Computed values

a slab model of the tetragonal Hf$_{0.5}$Zr$_{0.5}$O$_2$ (101) surface (P42/nmc, free-standing, 6 cation layers) (indexed on a 3.6 × 3.6 × 5.2 Å cell, Hf and Zr in alternate planes, with 2 H2O taken up on each face, doped with 1 Ti for Hf per 45 Å² cell, dopants in the second cation layer at the face with the higher vacuum level before doping) was studied in r2SCAN+rVV10 (remark: not checked against measurements), where its mean Ti ECoN equals 4.1, its average Ti bond length equals 1.885 Å, its mean net atomic charge of Ti from Bader analysis equals 2.31 e and its change in bond vectors far from the dopant atoms (mean) equals 0.01 Å.

O vacancy with added F near the amorphous ZrO$_2$/amorphous Al$_2$O$_3$ interface (1.8 Å into the amorphous ZrO2 from interface 1) was studied in HSE06 (remark: one site in one model; a lower structure may be missing; not checked against measurements), where its binding energy of F relative to a free F atom (positive if bound), Fermi level at the VBM of amorphous ZrO$_2$ equals 1.82 eV and its binding energy E$_b$ referenced to an isolated F atom, positive for a bound state, for the Fermi level at the middle of the amorphous ZrO$_2$ band gap equals 4.35 eV.

Within DD-PBE0 on HSE06 geometries, a H interstitial defect adjacent to Zr-site Y in ZrSiO$_4$ (I4$_1$/amd, No. 141) (charge -1, spin 1/2, about C1 symmetry, nucleus: O with 1 Si at 1.61 Å and 2 Zr at 2.20 to 2.22 Å, 2.22 Å from the atom with the most spin) (remark: this charge is never the stable one) is found to have an isotropic hyperfine interaction with the oxygen-17 nucleus of 5.80 MHz, an axial component of the ¹⁷O hyperfine tensor, (A∥ − A$_{iso}$)/2 of -1.75 MHz, a ¹⁷O quadrupole coupling constant of -2.71 MHz and a Voronoi atomic spin population ρ of 0.036 electrons.

An O atom (bonded to 4 Zn; to 3 Zn without the defect; 3.98 Å from the defect) at interstitial H (charge -1; as a hydroxyl; nearest metals Zn at 2.6 Å, In at 2.6 Å, In at 2.9 Å, In at 2.9 Å and In at 3.0 Å) in amorphous In-Ga-Zn oxide (In:Ga:Zn = 2:1:2) was studied in HSE06 on r2SCAN geometries (remark: such values missed their lab check; a learned potential made the glass; it may ionize in a larger cell; metals trap two of the electrons, and in HSE06 such forms are almost never as stable as charge +1), where its ¹⁷O quadrupolar coupling constant C_Q equals 3.51 MHz.

A Zn atom (neighbours O at 1.95, 2.13, 2.26, 2.28, 2.32 and 2.39 Å; nearest metal Ga at 3.11 Å) in amorphous GaZnO_x (Ga/Zn = 5/1) (defect-free, quenched sample 5) was studied in r2SCAN (remark: not checked against measurements; a learned potential made the glass), where its initial-state Zn 1s core-level binding energy shift relative to the Zn average in the defect-free film equals -0.01 eV.

Within harmonic transition-state theory on RPBE//rev-vdW-DF2, the reaction Ir(C2H4)2(Cp)* → Ir(cyclo[CCHCHCHCH])(C2H4)2* + H* on Ir(211) precovered with 7.7 CO per nm² (1.82 nm² cell) (remark: the barrier may be far too high, as the top wasn't joined to the reactant; no saddle, as the path falls straight to the products; may be too fast, as any rise to the separated fragments isn't counted; the reactant is unbound in this method, so this means little) is found to have a log10 k$_f$(200 °C) in s⁻¹ of -5.0, a log10 k$_f$(300 °C) in s⁻¹ of -2.0 and a log10 k$_f$(400 °C) in s⁻¹ of 0.1.

Within rev-vdW-DF2 on r2SCAN+rVV10 geometries, the reaction Nb-O + NH3 → Nb-NH2 + H-O of one molecule with one Nb-O bond in amorphous Nb2O5 (at one 2.05 Å bond picked as typical, with the attacked Nb bonded to 7 O, and the leaving O to 2 Nb at an angle of 110° to the bond) (remark: the same calculation in r2SCAN+rVV10 missed its lab check on reaction energies; a learned potential made the glass; other bonds change too; the search is unsure in glasses with a metal; the attacked bond doesn't fully break) is found to have a reaction energy relative to the gas-phase molecule and the pristine glass (negative = exothermic) of 0.29 eV.

Within PBEsol, the band of the twist of BH2 bonded to two Si (mixed with the wag of H bonded to B and Si; one mode per cell) at the reacting site after the step B2H6(g) → BH3* + BH3(g) (at the two atoms of one dimer (bare Si and bare Si)) on Si$_{0.25}$Ge$_{0.75}$(001)-(2×1) with all other surface sites capped by H (2.5 nm² cell) (remark: not checked against measurements; the product may have lower forms; rough, from few k-points) is found to have an IR band intensity per simulation cell (sum over both field directions parallel to the surface) of 0.9 km/mol.

Within r2SCAN, interstitial O atom in the vicinity of the a-HfO$_2$/a-In$_2$O$_3$ interface (1.4 Å into the amorphous In2O3 from interface 1, bonded to 2 In + 1 O at charge +2, bonded to 4 In at charge -2) (remark: one site in one model; shallow levels aren't counted; includes a wider rearrangement of the stack; the defect moves or rebonds away from this site; its depth differs with its charge) is found to have a thermodynamically stable charge state with E$_F$ at the valence band maximum of amorphous In$_2$O$_3$ of 2 e and a stable charge state with the Fermi level at the conduction band minimum of a-In$_2$O$_3$ of -2 e.

Within HSE06 on r2SCAN geometries, an O atom (bonded to 2 In and 1 Ga; 3.48 Å from the defect) at interstitial H (charge +1; as a hydroxyl; nearest metals Ga at 2.3 Å, Ga at 2.5 Å, Ga at 2.7 Å, In at 2.9 Å and In at 3.1 Å) in amorphous In-Ga oxide (In:Ga = 1:5) (remark: such values missed their lab check; a learned potential made the glass) is found to have a ¹⁷O quadrupolar coupling constant C_Q of 6.48 MHz.

An O vacancy defect adjacent to Y-site Si in cubic Y$_2$O$_3$ (Ia$\bar{3}$, No. 206) (charge +2, C1 symmetry, local vibrational mode: the 3rd highest of 4, mainly a stretch of O-Si) was studied in r2SCAN (remark: its lab check passed, but had no case like this), where its mode frequency (harmonic) equals 765 cm⁻¹, its harmonic LVM frequency ω with ³⁰Si instead of ²⁸Si as the defect Si atom equals 756 cm⁻¹ and its harmonic wavenumber after ¹⁶O → ¹⁸O isotopic substitution of one oxygen atom 1.69 Å from the defect's silicon equals 745 cm⁻¹.

Ti on Al's site next to Zr on Al's site in wurtzite AlN (P63mc) (charge +1, spin 1/2, about Cs symmetry, nucleus: N with 2 Al at 1.87 Å, 1 Zr at 2.03 Å and 1 Ti at 2.07 Å, 2.07 Å from the atom with the most spin) was studied in HSE06, where its site-projected net spin of p character (PAW sphere) equals 0.001 electrons.

Within one-shot HSE06 on r2SCAN+rVV10 orbitals and geometries, a free-standing (100) slab of polar orthorhombic (Pca21) ZrO$_2$ with 6 cation layers (polar axis c, 1×2 cell, bare, doped with 1 Nb for Zr and 1 N for O per 51 Å² cell, dopants in the second cation layer) (remark: not checked against measurements) is found to have a solution energy of Nb taking up monoclinic NbON and giving off monoclinic ZrO$_2$ of 0.374 eV per Nb.

the homogeneous gas-phase protolytic reaction between GeH$_3$F and HF producing GeH$_2$F$_2$ and H$_2$ was studied in r2SCAN-D4//ωB97X-D3(BJ), where its molar reaction enthalpy Δ$_r$H at T = 298 K equals -68.1 kJ/mol.

an isolated Mo atom adsorbed on 1L-WSe$_2$ at +1.5% biaxial strain was studied in transition-state theory on HSE06//r2SCAN+rVV10 with r2SCAN+rVV10's prefactor (remark: the same calculation in r2SCAN+rVV10 missed its lab check on barriers; only a scale, as the barrier is under 3 kT), where its k$_{hop}$ per path along the easiest direction (T = 25 °C) equals 4.2e+11 s⁻¹, its k$_{hop}$ per path along the easiest direction (T = 100 °C) equals 5.5e+11 s⁻¹, its k$_{hop}$ per path along the easiest direction (T = 250 °C) equals 7.5e+11 s⁻¹ and its k$_{hop}$ per path along the easiest direction (T = 400 °C) equals 8.9e+11 s⁻¹.

The Ti_Mo–P_Mo defect pair in Mo (Im$\bar{3}$m, No. 229) (108-site supercell, 4.46 Å apart, on lattice sites 4.46 Å apart, sharing 2 host neighbours) was studied in PBEsol on rescaled r2SCAN geometries (remark: the same calculation in r2SCAN missed its lab check on indium's pairs in Cu and Ag), where its pair binding energy (positive when binding is favorable) equals -0.019 eV.